Within rev-vdW-DF2, the (11-20) surface of Ba3SrPt3 in R-3 (9.3 Å film) is found to have a vacuum work function of 2.7 eV.
the MoIr5(010) surface in #12 (d_slab = 7.7 Å) was studied in HSE06, where its vacuum work function equals 5.3 eV.
Within mBEEF, a (100)-oriented film of HfNb2Si2 (around 10 Å in thickness, indices relative to the ordered structure's axes) is found to have a vacuum work function of 4.2 eV.
Within HSE06, the (010) surface of K2N2Cl in C2/m (12.6 Å film) is found to have a vacuum work function of 1.5 eV.
Within HSE06, a (101)-oriented film of LaSc5Zn4 (thickness: approx. 10 Å, indexing: ordered cell, substitution: Mg for outermost Sc) is found to have a vacuum work function of 3.5 eV.
Within HSE06, the (100) surface of Rh2Ge in Pnma (5.4 Å film) is found to have a vacuum work function of 4.8 eV.
Within PBEsol, a (100) film of CaIrP (about 8 Å thick (on the ordered crystal's own axes), with Ba for the outermost Ca) (remark: doubtful) is found to have a vacuum work function of 2.8 eV.
the CaMnIrGe2(100) surface in #119 (d_slab = 8.0 Å) was studied in rVV10, where its vacuum work function equals 3.9 eV.
A (10-11)-oriented film of Sr4In2Ga (thickness: approx. 14 Å, indexing: ordered cell, substitution: Ca for outermost Sr) was studied in r2SCAN, where its vacuum work function equals 3.1 eV.
the Sr2AgGa(110) surface in #123 (d_slab = 8.1 Å) was studied in AM05, where its vacuum work function equals 2.1 eV.
The (110) surface of TiNi2Ga in P4/mmm (4.3 Å film) was studied in PBEsol, where its vacuum work function equals 4.4 eV.
Within r2SCAN, the Ti3Mo3Al2(10-10) surface in #155 (d_slab = 4.1 Å) is found to have a vacuum work function of 3.9 eV.
The (0001) surface of RhCo3 in P63/mmc (4.1 Å film) was studied in r2SCAN, where its vacuum work function equals 4.9 eV.
A (110) film of Nb8Pt (about 14 Å thick) was studied in SOGGA, where its vacuum work function equals 4.6 eV.
Within r2SCAN+SOC, the HfTiTaPd(110) surface in #99 (d_slab = 4.6 Å) is found to have a vacuum work function of 4.0 eV.
the CuSnSb(11-20) surface in #156 (d_slab = 8.1 Å) was studied in PBEsol, where its vacuum work function equals 4.4 eV.